| compound | symmetry | theory | remark | magnetic moment [μB per atom] |
|---|---|---|---|---|
| Al2HfN3 | #166 | r²SCAN | - | 0.0 |
| Cs2PtHg | #164 | r²SCAN | - | 0.0 |
| Ag5TiS4 | #14 | r²SCAN+rVV10 | the magnetic order is undecided | 0.0 |
| SrLaFeTiSiN3 | #129 | r²SCAN | the magnetic order is undecided | 0.2 |
| Ni8Pt | P-3m1 | r²SCAN | - | 0.7 |
| Ca3TiOS4 | #29 | r²SCAN | - | 0.0 |
| As2Po2Te | #166 | r²SCAN+rVV10 | - | 0.0 |
| ZrO(C2O4) | #2 | r²SCAN+rVV10 | - | 0.0 |